First-principles data

According to r2SCAN+rVV10//rev-vdW-DF2, an adlayer of CHC on the Si termination of NbSi₂(101̄2) (lateral cell area: 1.53 nm²) (remark: not checked against measurements; the surface itself rearranges; at best metastable in rev-vdW-DF2) has a mean formation energy per adsorbate (12.4 per nm², against CH4(g) and H2(g)) of 3.79 eV.